Computed values

We ran r2SCAN+rVV10 on the band of the symmetric Si-H stretch of SiH3 bonded to Si (2 modes per cell) at the reacting site after the step Si2H6(g) → SiH3* + SiH3* (at the two atoms of one dimer (bare Si and bare Si)) on 2×1 Si0.5Ge0.5(001) with an adlayer of hydrogen everywhere but the reacting site (2.5 nm² per periodic cell) (remark: the product may have lower forms) and found that its mean internuclear distance r of the bonds taking part in the stretch is 1.486 angstrom and its Cartesian interatomic force constant along the bond is 16.5 eV/Å².
When the band of the antisymmetric N-H stretch of weakly hydrogen-bonded NH2 bonded to Si (7 modes per cell) at the reacting site before the step N-H* + MoCl5 → N-MoCl4* + HCl on β-Si3N4(0001) surface terminated with 6.0 NH2 and 6.0 NH per nm² (1.5 nm² per periodic cell) is calculated with DFT (PBEsol), the mean internuclear distance r of the bonds taking part in the stretch is 1.023 angstrom.
When the band of the Si-H stretch of SiH bonded to three Si (one mode per cell) at the reacting site before the step Si-H* + Si(nPr)(OMe)3 → Si-Si(nPr)(OMe)2* + MeOH on H-passivated Si(100)-2×1 surface made up of H–Si–Si–H dimers (1.2 nm² per periodic cell) is calculated with DFT (PBEsol), the mean internuclear distance r of the bonds taking part in the stretch is 1.506 angstrom.
We ran r2SCAN+rVV10 on the band of the O-H stretch of weakly hydrogen-bonded OH bonded to Si (3 modes per cell) at the reacting site after the step O-H* + HfCl4 → O-HfCl3* + HCl on amorphous SiO2 surface with 4.1 OH groups per nm² (1.5 nm² per periodic cell) (remark: one small patch, and a learned potential made the glass; the product may have lower forms) and found that its mean internuclear distance r of the bonds taking part in the stretch is 0.965 angstrom, its Cartesian interatomic force constant along the bond is 47.9 eV/Å² and its hydrogen-bond length from H to Cl or O is 2.43 Å.
When the band of the Ru-O stretch of O bonded to Mo and Ru (one mode per cell) at the reacting site after the step MoOCl4 → MoOCl3* + Cl* on bare ruthenium (0001) substrate (1.0 nm² per periodic cell) is calculated with rev-vdW-DF2 (remark: the product may have lower forms), the mean internuclear distance r of the bonds taking part in the stretch is 2.071 angstrom.
We ran r2SCAN+rVV10 on the band of the N-H stretch of weakly hydrogen-bonded NH bonded to three Al (6 modes per cell) on AlN(10-10) surface with each top-layer Al capped by one NH2 and each top-layer N by one H (0.9 nm² per periodic cell) and found that its mean internuclear distance r of the bonds taking part in the stretch is 1.030 angstrom, its Cartesian interatomic force constant along the bond is 36.0 eV/Å² and its H-bond length d(H···N) is 2.24 angstrom.
We ran DFT (PBEsol) on the band of the C-H stretch of CH3 bonded to N (the higher in wavenumber of 2 such; 2 modes per cell) at the reacting site after the step Ge-H* + SiMe3(NMe2) → Ge-NMe2* + SiHMe3 on H-passivated Ge(100)-2×1 surface made up of H–Ge–Ge–H dimers (1.3 nm² per periodic cell) (remark: the product may have lower forms) and found that its mean internuclear distance r of the bonds taking part in the stretch is 1.108 angstrom.
When the band of the O-H stretch of hydrogen-bonded OH bonded to two Al and Hf (2 modes per cell) at the reacting site after the step O-H* + Hf(MeCp)2Me(OMe) → O-Hf(MeCp)2(OMe)* + CH4 on hydroxylated α-Al2O3(0001) with a bridging OH density of 15.3 nm⁻² (1.4 nm² per periodic cell) is calculated with rev-vdW-DF2 (remark: the product may have lower forms), the mean internuclear distance r of the bonds taking part in the stretch is 0.995 angstrom.